Compound & Case & Method & Remark & Energy of the initial state relative to the neutral dangling bond alone and HF in the gas [eV] \\
\hline
•Ga≡N3 defect near the interface of Si$_3$N$_4$ on polar-face GaN & 0.6 Å into the GaN from interface 1, the Ga face, (0001), of GaN against Si3N4, total charge 0, reaction: Ga• + HF → Ga-F + H & DFT-HSE06 & one path at one site in one model; the released atom ends up bonded, not free; an end point may not be fully relaxed; the start is hardly a minimum; not checked against measurements & 0.87 \\